DFT results

CdAlSbS (R3m) was studied in hybrid DFT (HSE06), where its calculated band gap equals 1.03 eV.